Computed values

With optB86b-vdW, we obtain for an antiparallel bilayer of CdBr2 on InSe midway between AbbA BaC and AbbA CbA stacking (registry given bottom first, anions in caps, strained to a shared lattice constant a) (remark: not checked against measurements; sensitive to the choice of valence shells) an E − E(AbbA BaC) of 14.74 meV per unit cell and a distance from the top atomic plane of the lower layer to the bottom atomic plane of the upper layer of 3.234 Å. With r2SCAN, we obtain for a Zn atom (bonded to 4 O; to 5 O without the defect; 2.56 Å from the defect) at an O vacancy holding one H (charge -1; as H on metal; the missing O was bonded to 1 Ga and 3 Zn; nearest metals Ga at 1.7 Å, Zn at 2.0 Å, Zn at 2.5 Å, Zn at 2.6 Å and Zn at 3.3 Å) in amorphous oxide with a metal composition of In:Ga:Zn = 1:1:4 (remark: not checked against measurements; a learned potential made the glass; it may ionize in a larger cell; metals trap two of the electrons, and in HSE06 such forms are almost never as stable as charge +1; includes a lasting rearrangement of the glass; without the cell's charged background, about 0.2 eV higher per unit of positive charge; with the core hole its sign may differ) a Zn 1s binding energy shift in the initial-state approximation, relative to the Zn mean in the pristine film of 0.21 eV and an initial-state contribution to the Zn 1s binding energy shift, referenced to the same atom with no defect present of 0.20 eV.